DFT results

Sc2HfNb3N6 in C2/m by r2SCAN => 2p-projected electron count per N site in the occupied bands 4.1, centre of gravity of the occupied N 2p states with respect to the Fermi energy -5.51 eV
Rb2InSb2 in C2/m by r2SCAN+rVV10 => 4p-projected electron count per Rb site in the occupied bands 6.0, centre of gravity of the occupied Rb 4p states with respect to the Fermi energy -12.39 eV, 5s-projected electron count per In site in the occupied bands 1.2, centre of gravity of the occupied In 5s states with respect to the Fermi energy -5.93 eV, 5p-projected electron count per In site in the occupied bands 1.9, 5s-projected electron count per Sb site in the occupied bands 1.7
monoclinic Li2CO3 by r2SCAN => 2p-projected electron count per C site in the occupied bands 1.4, occupied C 2p band centre relative to the VBM -5.77 eV, 2p-projected electron count per O site in the occupied bands 4.9, occupied O 2p band centre relative to the VBM -2.90 eV
Tl2MnF4 in I4/mmm by r2SCAN+U => 6s-projected electron count per Tl site in the occupied bands 1.9, occupied Tl 6s band centre relative to the VBM -3.69 eV, 6p-projected electron count per Tl site in the occupied bands 0.5, occupied Tl 6p band centre relative to the VBM -4.42 eV, 3d-projected electron count per Mn site in the occupied bands 5.1, occupied Mn 3d band centre relative to the VBM -1.74 eV
Ag2CuRhCl6 in P1 by r2SCAN+rVV10 => 3p-projected electron count per Cl site in the occupied bands 5.4, occupied Cl 3p band centre relative to the VBM -3.69 eV
B8 MgTe by r2SCAN+rVV10 => 5s-projected electron count per Te site in the occupied bands 1.9, occupied Te 5s band centre relative to the VBM -10.64 eV, 5p-projected electron count per Te site in the occupied bands 5.3, occupied Te 5p band centre relative to the VBM -2.19 eV
Tl2TcF6 in P-3m1 by r2SCAN => 6s-projected electron count per Tl site in the occupied bands 1.9, occupied Tl 6s band centre relative to the VBM -2.65 eV, 6p-projected electron count per Tl site in the occupied bands 0.4, occupied Tl 6p band centre relative to the VBM -4.40 eV, 4d-projected electron count per Tc site in the occupied bands 4.5, occupied Tc 4d band centre relative to the VBM -3.23 eV
La2C2O in C2/c by r2SCAN => 5d-projected electron count per La site in the occupied bands 1.6, centre of gravity of the occupied La 5d states with respect to the Fermi energy -3.11 eV, 4f-projected electron count per La site in the occupied bands 0.2, centre of gravity of the occupied La 4f states with respect to the Fermi energy -2.81 eV, 2p-projected electron count per C site in the occupied bands 2.8, centre of gravity of the occupied C 2p states with respect to the Fermi energy -3.90 eV
YZrIr in Pnma by r2SCAN => 4d-projected electron count per Y site in the occupied bands 2.0, centre of gravity of the occupied Y 4d states with respect to the Fermi energy -2.10 eV, 4d-projected electron count per Zr site in the occupied bands 3.1, centre of gravity of the occupied Zr 4d states with respect to the Fermi energy -2.19 eV, 5d-projected electron count per Ir site in the occupied bands 8.0, centre of gravity of the occupied Ir 5d states with respect to the Fermi energy -2.96 eV
rhombohedral La2NiMnO6 in R-3 by r2SCAN+U => 3d-projected electron count per Mn site in the occupied bands 4.8, occupied Mn 3d band centre relative to the VBM -4.08 eV, 2p-projected electron count per O site in the occupied bands 4.9, occupied O 2p band centre relative to the VBM -2.71 eV
BaSrY4Cu2O10 in Pmc21 by r2SCAN+U => 5p-projected electron count per Ba site in the occupied bands 5.9, occupied Ba 5p band centre relative to the VBM -10.97 eV, 4d-projected electron count per Y site in the occupied bands 1.3, occupied Y 4d band centre relative to the VBM -2.68 eV, 3d-projected electron count per Cu site in the occupied bands 9.2, occupied Cu 3d band centre relative to the VBM -3.51 eV
LiUPuSe4 in Imma by r2SCAN+rVV10 => 4p-projected electron count per Se site in the occupied bands 4.5, centre of gravity of the occupied Se 4p states with respect to the Fermi energy -2.92 eV